DFT results

H12CrN4Cl2I [No. 12], point defect Br_Cl, 1-in-4 replacement by r2SCAN+rVV10 -> total spin magnetic moment of the cell 6 Bohr magnetons, largest on-site spin moment 2.942 Bohr magnetons
ordered GaTe0.25Se0.75 [No. 156], point defect Bi_Te, 1-in-4 replacement by HSEsol (remark: doubtful) -> total spin magnetic moment of the cell 0.000 Bohr magnetons, largest on-site spin moment 0.000 Bohr magnetons
GaAlPSb [No. 156], point defect Cd_Al, 11.1% Cd-doped by r2SCANh -> total spin magnetic moment of the cell 2.998 Bohr magnetons, largest on-site spin moment 0.170 Bohr magnetons
H4PF [No. 186], point defect S_F, 1-in-6 replacement by LDA -> total spin magnetic moment of the cell 1 Bohr magnetons, largest on-site spin moment 0.852 Bohr magnetons
Ba2SrO3 [No. 164], point defect La_Ba, 25% La-doped by GGA-PBE (remark: doubtful) -> total spin magnetic moment of the cell 0.204 Bohr magnetons, largest on-site spin moment 0.036 Bohr magnetons
H4NF [P63mc], C substituting for N, 1 in 6 by LDA -> total spin magnetic moment of the cell 1 Bohr magnetons
Cu2InAlO4 [No. 58], neutral point defect V_In, 32-atom supercell by r²SCAN -> total spin magnetic moment of the cell 3 Bohr magnetons, largest on-site spin moment 0.304 Bohr magnetons
cubic Rb2KFeF6, point defect Ba_K, 1-in-4 replacement by GGA-PBEsol -> total spin magnetic moment of the cell 19 Bohr magnetons, largest on-site spin moment 3.797 Bohr magnetons
In3As2Sb [No. 119], point defect Sn_Sb, 1-in-5 replacement by r2SCAN+D3(BJ) (remark: doubtful) -> total spin magnetic moment of the cell 0.240 Bohr magnetons, largest on-site spin moment 0.055 Bohr magnetons
wurtzite ZnTe, point defect Ga_Zn, 5.56% Ga doping, +1% biaxial strain in the (0001) plane by HSE03 -> total spin magnetic moment of the cell 1 Bohr magnetons, largest on-site spin moment 0.216 Bohr magnetons
HfTi2VO8 [Pm], neutral Ti vacancy (site 1 of 2), 24-atom cell by r²SCAN -> total spin magnetic moment of the cell 2 Bohr magnetons
KNaTiO3 [No. 15], neutral point defect V_K, 36-atom supercell by GGA-PBEsol -> total spin magnetic moment of the cell 0.998 Bohr magnetons, largest on-site spin moment 0.075 Bohr magnetons
K2O6BrCl [No. 160], neutral point defect V_Cl, 70-atom supercell by GGA-PBEsol -> total spin magnetic moment of the cell 1 Bohr magnetons, largest on-site spin moment 0.269 Bohr magnetons
Ca2Mn3O8 [C2/m], Sb substituting for Mn (site 2 of 2), 1 in 6 by GGA-PBEsol -> total spin magnetic moment of the cell 14 Bohr magnetons, largest on-site spin moment 2.362 Bohr magnetons
Ga3B2As5 [No. 8], neutral point defect B_i, 30-atom supercell by GGA-PBEsol (remark: doubtful: the moment doesn't fit the electron count, so bands are partly filled on this k-mesh) -> total spin magnetic moment of the cell 0.712 Bohr magnetons, largest on-site spin moment 0.132 Bohr magnetons
SiH [No. 164], point defect Sb_Si, 1-in-18 replacement by mBJ (remark: doubtful) -> total spin magnetic moment of the cell 0.500 Bohr magnetons, largest on-site spin moment 0.029 Bohr magnetons